Relaxed structures from a DFT study of these cases, among others:
- the reaction OH(surface) + HBr(g) → Br(surface) + H2O(g) on hydroxylated bixbyite In2O3(111), with 3.4 bridging OH per nm², after replacing 0.6 OH per nm² by Br
- the reaction OH(surface) + 1/2 Br2(g) → Br(surface) + 1/2 O2(g) + 1/2 H2(g) on hydroxylated bixbyite In2O3(111), with 3.4 bridging OH per nm², after replacing 0.6 OH per nm² by Br
- the reaction OH(surface) + HBr(g) → Br(surface) + H2O(g) on hydroxylated bixbyite In2O3(111), with 3.4 bridging OH per nm², after replacing 1.1 OH per nm² by Br
- the reaction OH(surface) + 1/2 Br2(g) → Br(surface) + 1/2 O2(g) + 1/2 H2(g) on hydroxylated bixbyite In2O3(111), with 3.4 bridging OH per nm², after replacing 1.1 OH per nm² by Br
- the reaction OH(surface) + HBr(g) → Br(surface) + H2O(g) on hydroxylated bixbyite In2O3(111), with 3.4 bridging OH per nm², after replacing 2.3 OH per nm² by Br
- the reaction OH(surface) + 1/2 Br2(g) → Br(surface) + 1/2 O2(g) + 1/2 H2(g) on hydroxylated bixbyite In2O3(111), with 3.4 bridging OH per nm², after replacing 2.3 OH per nm² by Br
- the removal of one surface atom as InBr3(g) on hydroxylated bixbyite In2O3(111), with 3.4 bridging OH per nm², after replacing 2.3 OH per nm² by Br
- the reaction OH(surface) + HBr(g) → Br(surface) + H2O(g) on hydroxylated bixbyite In2O3(111), with 3.4 bridging OH per nm², after replacing 3.4 OH per nm² by Br

They can include metastable forms and reference structures, such as a clean host or a free molecule. Learned potentials proposed many of the starting structures, and made any amorphous part.

The surface at one coverage (BrH11In48O77), relaxed in r2SCAN+rVV10 with the first 49 atoms held:
137
Lattice="14.3236 0 0 -7.1618 12.4046 0 0 0 30" pbc="T T F"
H 4.276 0.312 2.001
H 11.913 3.546 2
H 5.291 8.563 2
H 0.086 6.326 2.257
H -1.729 9.163 2.256
H 1.632 9.319 2.257
O 4.125 0.157 2.938
O 12.12 3.493 2.937
O 5.232 8.755 2.94
O -0.043 6.332 3.211
O 1.694 9.202 3.21
O -1.659 9.272 3.21
O 3.449 5.996 3.622
O -3.697 6.417 3.621
O 0.241 12.394 3.621
O 8.838 3.029 3.812
O 5.363 3.233 3.812
O 7.277 6.14 3.812
O 10.528 0.131 3.859
O 2.008 3.218 3.858
O 8.942 9.053 3.859
In -1.904 5.331 4.169
In 3.492 8.091 4.17
In -1.595 11.385 4.169
In 3.666 1.933 4.328
In 7.031 1.986 4.265
In 10.812 2.209 4.328
In 9.084 5.096 4.264
In 5.364 5.319 4.264
In 7 8.26 4.328
In -0.003 8.269 4.389
In 1.7 5.216 4.525
In -3.497 8.32 4.525
In 1.79 11.269 4.525
In 0.347 2.245 4.673
In -5.394 10.978 4.673
In 5.04 11.583 4.672
O 1.87 0.644 4.817
O 12.826 1.298 4.816
O 6.782 10.46 4.818
O -0.257 4.351 5.133
O 3.517 10.007 5.134
O -3.268 10.448 5.133
O 5.279 0.783 5.196
O 11.002 4.181 5.196
O 5.197 7.437 5.195
O -1.653 7.294 5.305
O 1.667 7.327 5.305
O -0.021 10.185 5.306
O 7.321 2.234 6.334
O 5.452 4.944 6.327
O 8.721 5.193 6.334
O 10.547 1.835 6.541
O 3.478 2.349 6.521
O 7.452 8.21 6.523
O 1.942 4.891 6.688
O -3.909 8.272 6.687
O 1.954 11.648 6.7
O 0.296 2.027 6.843
O -5.561 11.14 6.844
O 5.263 11.647 6.844
In 2.057 0.874 7.161
In 5.406 1.294 7.198
In 12.545 1.348 7.153
In 10.498 4.035 7.208
In 5.568 7.067 7.205
In 6.889 10.181 7.166
In 0.005 4.147 7.308
In -3.584 10.33 7.307
In 3.576 10.331 7.309
In 7.161 4.121 7.369
In 8.761 1.187 7.507
In 3.816 4.225 7.461
In 1.788 6.939 7.46
In 8.904 6.977 7.462
In -2.061 7.386 7.454
In 0.263 10.483 7.457
O -0.288 6.258 7.775
O 1.892 9.035 7.788
O -1.612 9.529 7.768
O -1.927 3.388 7.936
O 5.2 9.034 7.942
O -3.267 12.385 7.943
O 6.862 0.058 8.125
O 10.839 5.918 8.131
O 3.764 6.429 8.128
O 5.589 3.046 8.375
O 8.888 3.286 8.39
O 6.998 6.021 8.375
O 12.677 0.945 9.292
O 1.649 0.989 9.302
O 7.192 10.482 9.305
O 0.273 3.957 9.482
O 3.32 4.089 9.464
O 9.025 7.473 9.465
O -3.894 10.193 9.473
O 3.627 10.677 9.47
O 9.095 0.779 9.556
O 1.488 7.008 9.812
O -1.869 7.617 9.794
O 0.342 10.224 9.786
In -1.791 9.676 9.949
In -0.337 6.044 9.959
In 2.102 9.127 9.982
In -1.675 3.072 10.095
In 5.368 9.413 10.106
In -3.7 12.346 10.102
In -7.143 12.401 10.209
In 7.219 0.027 10.295
In 3.493 6.074 10.327
In 10.654 6.338 10.328
In 10.917 0.191 10.418
In 5.213 3.186 10.448
In 7.282 6.283 10.45
In 1.892 2.944 10.467
In 8.953 2.943 10.474
In 8.752 9.288 10.458
O -1.994 5.063 10.777
O 3.785 8.157 10.762
O -1.833 11.6 10.776
O 7.024 2.13 10.871
O 8.956 5.04 10.888
O 5.461 5.25 10.887
O 3.668 1.844 11.032
O 10.905 2.276 10.984
O 6.916 8.296 11.033
O 0.03 1.947 11.393
O -5.48 11.412 11.395
O 5.505 11.461 11.38
O 2.165 4.797 11.691
O -4.098 8.132 11.685
H -0.114 1.958 12.346
H 5.489 11.361 12.338
H -5.402 11.535 12.348
Br 1.995 11.617 12.339
H 2.318 4.781 12.64
H -4.195 8.009 12.634

The surface at one coverage (Br2H10In48O76), relaxed in r2SCAN+rVV10 with the first 49 atoms held:
136
Lattice="14.3236 0 0 -7.1618 12.4046 0 0 0 30" pbc="T T F"
H 4.276 0.312 2.001
H 11.913 3.546 2
H 5.291 8.563 2
H 0.086 6.326 2.257
H -1.729 9.163 2.256
H 1.632 9.319 2.257
O 4.125 0.157 2.938
O 12.12 3.493 2.937
O 5.232 8.755 2.94
O -0.043 6.332 3.211
O 1.694 9.202 3.21
O -1.659 9.272 3.21
O 3.449 5.996 3.622
O -3.697 6.417 3.621
O 0.241 12.394 3.621
O 8.838 3.029 3.812
O 5.363 3.233 3.812
O 7.277 6.14 3.812
O 10.528 0.131 3.859
O 2.008 3.218 3.858
O 8.942 9.053 3.859
In -1.904 5.331 4.169
In 3.492 8.091 4.17
In -1.595 11.385 4.169
In 3.666 1.933 4.328
In 7.031 1.986 4.265
In 10.812 2.209 4.328
In 9.084 5.096 4.264
In 5.364 5.319 4.264
In 7 8.26 4.328
In -0.003 8.269 4.389
In 1.7 5.216 4.525
In -3.497 8.32 4.525
In 1.79 11.269 4.525
In 0.347 2.245 4.673
In -5.394 10.978 4.673
In 5.04 11.583 4.672
O 1.87 0.644 4.817
O 12.826 1.298 4.816
O 6.782 10.46 4.818
O -0.257 4.351 5.133
O 3.517 10.007 5.134
O -3.268 10.448 5.133
O 5.279 0.783 5.196
O 11.002 4.181 5.196
O 5.197 7.437 5.195
O -1.653 7.294 5.305
O 1.667 7.327 5.305
O -0.021 10.185 5.306
O 7.305 2.241 6.34
O 5.438 4.942 6.332
O 8.717 5.19 6.333
O 10.539 1.834 6.539
O 3.473 2.357 6.537
O 7.459 8.208 6.52
O 1.947 4.893 6.698
O -3.903 8.267 6.686
O 1.949 11.653 6.697
O 0.296 2.025 6.84
O -5.558 11.133 6.839
O 5.265 11.647 6.84
In 2.055 0.864 7.147
In 5.396 1.303 7.201
In 12.542 1.347 7.152
In 10.492 4.033 7.208
In 5.583 7.069 7.198
In 6.889 10.18 7.159
In -0.002 4.148 7.305
In -3.579 10.322 7.303
In 3.576 10.334 7.304
In 7.149 4.126 7.372
In 8.752 1.19 7.506
In 3.806 4.229 7.505
In 1.785 6.943 7.463
In 8.912 6.974 7.462
In -2.051 7.379 7.46
In 0.261 10.488 7.457
O -0.283 6.251 7.789
O 1.896 9.039 7.782
O -1.608 9.522 7.769
O -1.933 3.383 7.932
O 5.202 9.034 7.938
O -3.269 12.378 7.932
O 6.853 0.066 8.124
O 10.842 5.916 8.128
O 3.779 6.433 8.121
O 5.553 3.065 8.389
O 8.876 3.288 8.389
O 7.007 6.026 8.374
O 12.671 0.937 9.287
O 1.639 0.961 9.285
O 7.201 10.478 9.296
O 0.275 3.934 9.464
O 9.041 7.471 9.465
O -3.887 10.181 9.467
O 3.627 10.69 9.455
O 9.085 0.784 9.555
O 3.282 4.148 9.554
O 1.517 7.017 9.791
O -1.845 7.606 9.8
O 0.342 10.231 9.773
In -0.305 6.032 9.986
In 2.104 9.148 9.978
In -1.782 9.662 9.954
In -1.678 3.065 10.093
In 5.384 9.433 10.099
In -3.693 12.318 10.088
In 7.168 12.384 10.209
In 7.213 0.03 10.296
In 3.567 6.153 10.294
In -3.65 6.332 10.328
In 10.909 0.194 10.414
In 1.866 2.863 10.422
In 7.311 6.291 10.449
In 8.95 2.945 10.474
In 5.21 3.198 10.472
In 8.763 9.284 10.463
O -1.983 5.054 10.764
O 3.799 8.202 10.763
O -1.829 11.585 10.778
O 7.018 2.136 10.871
O 8.972 5.038 10.888
O 5.484 5.268 10.87
O 3.671 1.825 10.976
O 10.9 2.274 10.978
O 6.925 8.301 11.025
O 0.011 1.909 11.372
O -5.476 11.403 11.389
O 5.497 11.444 11.374
O -4.083 8.126 11.677
H -0.075 1.972 12.33
Br 1.892 4.881 12.33
H 5.49 11.339 12.333
H -5.396 11.527 12.341
Br 1.984 11.598 12.321
H -4.126 8.028 12.633

The surface at one coverage (Br4H8In48O74), relaxed in r2SCAN+rVV10 with the first 49 atoms held:
134
Lattice="14.3236 0 0 -7.1618 12.4046 0 0 0 30" pbc="T T F"
H 4.276 0.312 2.001
H 11.913 3.546 2
H 5.291 8.563 2
H 0.086 6.326 2.257
H -1.729 9.163 2.256
H 1.632 9.319 2.257
O 4.125 0.157 2.938
O 12.12 3.493 2.937
O 5.232 8.755 2.94
O -0.043 6.332 3.211
O 1.694 9.202 3.21
O -1.659 9.272 3.21
O 3.449 5.996 3.622
O -3.697 6.417 3.621
O 0.241 12.394 3.621
O 8.838 3.029 3.812
O 5.363 3.233 3.812
O 7.277 6.14 3.812
O 10.528 0.131 3.859
O 2.008 3.218 3.858
O 8.942 9.053 3.859
In -1.904 5.331 4.169
In 3.492 8.091 4.17
In -1.595 11.385 4.169
In 3.666 1.933 4.328
In 7.031 1.986 4.265
In 10.812 2.209 4.328
In 9.084 5.096 4.264
In 5.364 5.319 4.264
In 7 8.26 4.328
In -0.003 8.269 4.389
In 1.7 5.216 4.525
In -3.497 8.32 4.525
In 1.79 11.269 4.525
In 0.347 2.245 4.673
In -5.394 10.978 4.673
In 5.04 11.583 4.672
O 1.87 0.644 4.817
O 12.826 1.298 4.816
O 6.782 10.46 4.818
O -0.257 4.351 5.133
O 3.517 10.007 5.134
O -3.268 10.448 5.133
O 5.279 0.783 5.196
O 11.002 4.181 5.196
O 5.197 7.437 5.195
O -1.653 7.294 5.305
O 1.667 7.327 5.305
O -0.021 10.185 5.306
O 7.303 2.247 6.334
O 5.453 4.953 6.334
O 8.723 5.205 6.335
O 10.537 1.827 6.536
O 3.477 2.365 6.528
O 7.464 8.213 6.54
O 1.954 4.894 6.693
O -3.904 8.259 6.69
O 1.946 11.648 6.701
O 0.29 2.019 6.837
O -5.566 11.134 6.841
O 5.258 11.648 6.842
In 2.06 0.87 7.137
In 5.397 1.309 7.2
In 12.539 1.343 7.158
In 10.489 4.018 7.201
In 5.596 7.066 7.196
In 6.882 10.188 7.154
In 0.001 4.145 7.3
In -3.574 10.324 7.297
In 3.57 10.344 7.313
In 7.16 4.135 7.369
In 8.741 1.188 7.496
In 3.813 4.235 7.498
In 1.792 6.945 7.461
In 8.923 6.981 7.503
In -2.046 7.378 7.458
In 0.25 10.482 7.465
O -0.279 6.245 7.775
O 1.909 9.046 7.789
O -1.615 9.516 7.774
O -1.934 3.369 7.938
O 5.192 9.036 7.925
O -3.27 12.384 7.92
O 6.848 0.064 8.119
O 10.843 5.896 8.117
O 3.792 6.436 8.119
O 5.559 3.076 8.38
O 8.873 3.285 8.382
O 7.043 6.046 8.384
O 12.656 0.912 9.313
O 1.649 0.989 9.262
O 7.149 10.508 9.311
O 0.288 3.932 9.444
O -3.909 10.182 9.433
O 9.066 0.78 9.536
O 3.292 4.153 9.544
O 9.121 7.474 9.547
O 3.658 10.696 9.507
O 1.518 7.014 9.767
O -1.85 7.572 9.773
O 0.319 10.204 9.759
In -0.287 6.018 9.978
In 2.082 9.144 9.988
In -1.813 9.635 9.976
In -1.664 3.043 10.097
In 5.359 9.369 10.074
In -3.687 12.328 10.08
In 0.038 0.024 10.202
In 7.192 0.018 10.302
In 3.563 6.145 10.295
In 10.711 6.231 10.293
In 10.851 0.217 10.438
In 1.878 2.882 10.423
In 8.715 9.343 10.424
In 8.928 2.928 10.466
In 5.211 3.201 10.467
In 7.329 6.269 10.469
O -1.948 5.021 10.767
O 3.77 8.186 10.765
O -1.846 11.573 10.756
O 7.004 2.133 10.858
O 8.983 5.013 10.871
O 5.492 5.268 10.862
O 3.675 1.835 10.969
O 10.881 2.287 10.963
O 6.922 8.278 10.955
O -5.438 11.455 11.335
O 0.025 1.958 11.353
Br 5.544 11.425 12.169
H -0.085 1.947 12.311
Br 1.892 4.916 12.309
Br -3.858 8.334 12.307
H -5.396 11.518 12.296
Br 1.803 11.648 12.307

The surface at one coverage (Br6H6In48O72), relaxed in r2SCAN+rVV10 with the first 49 atoms held:
132
Lattice="14.3236 0 0 -7.1618 12.4046 0 0 0 30" pbc="T T F"
H 4.276 0.312 2.001
H 11.913 3.546 2
H 5.291 8.563 2
H 0.086 6.326 2.257
H -1.729 9.163 2.256
H 1.632 9.319 2.257
O 4.125 0.157 2.938
O 12.12 3.493 2.937
O 5.232 8.755 2.94
O -0.043 6.332 3.211
O 1.694 9.202 3.21
O -1.659 9.272 3.21
O 3.449 5.996 3.622
O -3.697 6.417 3.621
O 0.241 12.394 3.621
O 8.838 3.029 3.812
O 5.363 3.233 3.812
O 7.277 6.14 3.812
O 10.528 0.131 3.859
O 2.008 3.218 3.858
O 8.942 9.053 3.859
In -1.904 5.331 4.169
In 3.492 8.091 4.17
In -1.595 11.385 4.169
In 3.666 1.933 4.328
In 7.031 1.986 4.265
In 10.812 2.209 4.328
In 9.084 5.096 4.264
In 5.364 5.319 4.264
In 7 8.26 4.328
In -0.003 8.269 4.389
In 1.7 5.216 4.525
In -3.497 8.32 4.525
In 1.79 11.269 4.525
In 0.347 2.245 4.673
In -5.394 10.978 4.673
In 5.04 11.583 4.672
O 1.87 0.644 4.817
O 12.826 1.298 4.816
O 6.782 10.46 4.818
O -0.257 4.351 5.133
O 3.517 10.007 5.134
O -3.268 10.448 5.133
O 5.279 0.783 5.196
O 11.002 4.181 5.196
O 5.197 7.437 5.195
O -1.653 7.294 5.305
O 1.667 7.327 5.305
O -0.021 10.185 5.306
O 7.303 2.246 6.328
O 5.452 4.953 6.328
O 8.722 5.203 6.328
O 10.544 1.825 6.536
O 3.467 2.357 6.536
O 7.466 8.219 6.536
O 1.953 4.891 6.691
O -3.906 8.264 6.691
O 1.945 11.652 6.691
O 0.293 2.012 6.851
O -5.568 11.141 6.851
O 5.268 11.652 6.85
In 2.051 0.871 7.165
In 5.396 1.311 7.197
In 12.539 1.341 7.165
In 10.486 4.018 7.197
In 5.596 7.073 7.196
In 6.887 10.19 7.165
In 0.01 4.137 7.31
In -3.587 10.323 7.31
In 3.569 10.346 7.31
In 7.159 4.134 7.358
In 8.739 1.187 7.486
In 3.817 4.239 7.485
In 1.791 6.944 7.458
In 8.922 6.976 7.486
In -2.046 7.377 7.458
In 0.248 10.485 7.458
O -0.283 6.227 7.768
O 1.905 9.047 7.769
O -1.63 9.532 7.769
O -1.933 3.369 7.933
O 5.206 9.046 7.933
O -3.28 12.391 7.933
O 6.84 0.064 8.112
O 10.844 5.892 8.112
O 3.794 6.445 8.111
O 5.564 3.079 8.368
O 8.87 3.28 8.368
O 7.043 6.043 8.368
O 12.667 0.932 9.348
O 1.632 0.965 9.348
O 7.178 10.505 9.348
O 9.061 0.772 9.518
O 0.285 3.899 9.478
O 3.296 4.168 9.518
O 9.12 7.462 9.518
O -3.93 10.204 9.478
O 3.637 10.703 9.478
O 1.51 7.02 9.739
O -1.84 7.584 9.74
O 0.323 10.203 9.74
In -0.286 6.027 9.969
In 2.081 9.143 9.968
In -1.802 9.635 9.969
In -1.73 3.08 10.086
In 5.354 9.367 10.086
In -3.632 12.358 10.086
In 14.321 -0.001 10.239
In 7.204 0.016 10.298
In 3.571 6.155 10.297
In 10.704 6.231 10.298
In 1.926 2.921 10.45
In 10.826 0.208 10.451
In 8.907 2.926 10.455
In 5.239 3.224 10.455
In 7.331 6.252 10.455
In 8.725 9.273 10.45
O 7.001 2.128 10.848
O -1.948 5.046 10.752
O 8.975 5 10.849
O 5.501 5.273 10.849
O 3.761 8.195 10.752
O -1.821 11.565 10.752
O 3.717 1.867 10.944
O 10.844 2.287 10.944
O 6.916 8.248 10.944
Br -0.079 2.076 12.135
Br 5.399 11.298 12.136
Br -5.327 11.431 12.136
Br 2.07 5.049 12.314
Br -3.828 8.083 12.315
Br 1.749 11.677 12.316
